Computed values

Crystal	Symmetry	Functional	Remark	top zone-centre optical mode [cm⁻¹]
hexagonal KBa6Sc	#187	PET-MAD-S 1.6 (machine-learned potential)	without LO-TO splitting	105
orthorhombic ordered Hg0.5Mg0.5Se0.5Te0.5	#25	PET-OMAD-S (machine-learned potential)	without LO-TO splitting	269